gaseous SeMe(SiH3), name: methyl(silyl)selenium | binary-encounter-Bethe (BEB) theory on Hartree-Fock orbitals with an ωB97M-V threshold (remark: this method missed its lab check) | peak total electron-impact ionization cross section 11.6 Å²
H substituting for one Ru atom in the top layer of the Al/Ru-terminated RuAl(110) surface, H displaced to one side of the vacant site, energy includes forming the vacancy | RPBE on rescaled rev-vdW-DF2 geometries (remark: the same calculation in rev-vdW-DF2 missed its lab check on pure metals) | substitution energy (H taken from gaseous ½ H2, Ru returned to solid Ru) 0.02 eV | segregation energy (from the like site 4.2 Å deep, negative if this site is favored) -1.60 eV
hydroxylated (-111) surface of monoclinic HfO2 with 2.3 terminal and 2.3 bridging OH groups per nm², Hf atom (in C9H16HfN2; bonded to 2 N and 6 C, and to 2 O of the surface) of the adsorbed product of the step O-Hf(C5H5)(NMe2)2* + O → O-Hf(C5H5)(NMe2)(NMeCH2)* + OH (earlier: HfCp(NMe2)3 binds at O-H and loses NMe2 as HNMe2), adsorbed at a surface density of 0.76 × 10¹⁴ per cm² | r²SCAN+rVV10 (remark: the product may have lower forms) | shortest bond length Hf-N 2.23 Å | longest bond length Hf-N 2.30 Å | shortest bond length Hf-C 2.51 Å | longest bond length Hf-C 2.58 Å | shortest bond length Hf-O (to the surface) 1.96 Å | longest bond length Hf-O (to the surface) 2.21 Å
SiC (space group P6_3mc, #186), B in an interstitial site at the C core of the sessile vacancy-type Frank partial, 4H polytype, b = 1/4[0001], u = ⟨11-20⟩, stacking-fault plane (0001), lowest-energy core model found, linear defect density 1 per 12.3 Å | r2SCAN | distance from B to its nearest atom (at the core, charge 0) 1.51 Å | Löwdin charge of B (at the core, charge 0) -0.11 e | Hirshfeld moment of B (at the core, charge 0) 0.03 μB | distance of its best site from the core's centre (charge 0) 0.4 Å | excess Voronoi volume of its best site in the clean core (charge 0) -6.8 %
rutile GeO2 (space group P4_2/mnm, #136), Cu incorporated on the Ge sublattice (Cu_Ge), charge +1, spin 2, about C2v symmetry, nucleus: O with 3 Ge at 1.87 to 1.90 Å, 4.34 Å from the atom with the most spin, mean of 2 alike | r²SCAN on HSE06 geometries (remark: not a gapped ground state in this method) | quadrupole coupling eQVzz/h of ¹⁷O 7.87 MHz | net spin on the atom (in its Voronoi cell) 0.022 electrons
monoclinic ZrO2 (space group P2_1/c, #14), Ta–H complex (Ta_Zr–H_i), charge +1, spin 1/2, about C1 symmetry, nucleus: O with 1 Ta at 2.15 Å and 3 Zr at 2.18 to 2.28 Å, 2.15 Å from the atom with the most spin | HSE06 (remark: this charge is never the stable one) | isotropic ¹⁷O hyperfine coupling a -1.02 MHz | axial ¹⁷O hyperfine coupling b (A∥ = a + 2b) -3.19 MHz | quadrupole coupling eQVzz/h of ¹⁷O 1.03 MHz | field-gradient asymmetry η 0.54 | net spin on the atom (in its Voronoi cell) 0.028 electrons | net p spin on the atom (in its PAW sphere) 0.005 electrons
initially bare GaAs(110), after adsorbing 11.8 F per nm², removal of one surface atom as AsF3(g), 1.35 nm² cell | RPBE//r²SCAN+rVV10 (remark: not checked against measurements; a rebuilt layer, which a real surface needn't reach; an upper bound) | removal energy (at the easiest site found, with any ligands taken from the surface) 1.75 eV
AlN, Ti–Zn complex (Ti_Al–Zn_Al), energetically preferred configuration in each charge state | DD-r²SCAN (remark: not checked against measurements) | lowest principal value of the elastic dipole (positive if it expands the crystal) (charge 0) 6.4 eV | middle principal value of the elastic dipole (positive if it expands the crystal) (charge 0) 9.9 eV | highest principal value of the elastic dipole (positive if it expands the crystal) (charge 0) 10.0 eV
dissociation of adsorbed Si3H8 into adsorbed SiH3SiH2SiH2 and H on Cl-covered, Si-terminated tetragonal WSi2(112) (8.0 Cl nm⁻²), surface cell area 1.24 nm² | harmonic transition-state theory on r²SCAN+rVV10//rev-vdW-DF2 (remark: the same calculation in rev-vdW-DF2 missed its lab check on clean surfaces' barriers; the layer has a lower arrangement that the search missed; the surface itself rearranges; counts from the reactant's rearranged layer; the top may be too high, as its layer is in a higher form than the reactant's; may include a further rebuilding of the surface; any barrier to entering the layer is left out) | log10 of the reaction probability per collision from the gas (300 °C, if the layer doesn't block it) -9.1
the product complex of the gas-phase ligand exchange Rh(Me-amd)(CO)2 + SiH2Cl2 → RhCl(CO)2 + SiH2ClN(C(CH3)(NCH3))(CH3), singlet; Me-amd: N,N'-dimethylacetamidinate | ωB97X-D3(BJ) | Rh-N distance (bond that the reaction breaks) 2.10 Å | Rh-N Mayer bond order (bond that the reaction breaks) 0.37 | Si-Cl distance (bond that the reaction breaks) 3.90 Å | Si-Cl Mayer bond order (bond that the reaction breaks) 0.00 | Rh-Cl distance (bond that the reaction forms) 2.34 Å | Rh-Cl Mayer bond order (bond that the reaction forms) 0.78
Si on Ga's site with added H near the interface of pseudomorphic Al0.25Ga0.75N on GaN(0001), 3.6 Å into the GaN from interface 1, the Ga face, (0001), of GaN against Al0.25Ga0.75N | r2SCAN (remark: one site in one model; one charge is only metastable; the passivant doesn't stay bonded at the defect; the same calculation in HSE06 missed its lab check) | transition level above valence band of GaN (+2/+1) 2.77 eV
perovskite cell of 8 BaTiO3 units with co-substitution of 6 Ba by Nd and 6 Ti by Al, one quasi-random cell, stress-free, space group Ama2, pseudocubic axes a ≤ b ≤ c | LDA (remark: not checked against measurements) | lattice constant a 3.757 Å | lattice constant b 3.785 Å | lattice constant c 3.785 Å | volume per formula unit 53.82 Å³ | mean bond angle at the anions that join octahedra 166.3 degrees | largest deviation of a cell angle from 90° 0.3 degrees